DFT results

MnGeOS (Pbca) by r2SCAN meta-GGA → principal component of the electric field gradient at the manganese site 4.03 ×10²¹ V/m², Mn quadrupolar asymmetry parameter ηQ 0.90, Mn NQCC (absolute value) 32.2 MHz, highest ν_NQR(Mn) 8.65 MHz, principal component of the electric field gradient at the germanium site -13.8 ×10²¹ V/m², Ge quadrupolar asymmetry parameter ηQ 0.34